* SiTe in Cmc21, No. 36, -3% biaxial strain in (010), no Poisson relaxation: rev-vdW-DF2 frequency of the lowest Γ-point optical mode (negative values denote imaginary frequencies) 62.51 cm⁻¹
* chalcopyrite-type CuPN2: PBEsol theoretical direct band gap 2.017 eV